trigonal ordered Cd₀.₅Zn₀.₅S(112̄0) slab (space group P3m1, no. 156), 5.9 Å slab | PBE+D3(BJ) (remark: doubtful: it includes the strain energy of another functional's geometry) | surface energy γ: 0.5 J m-2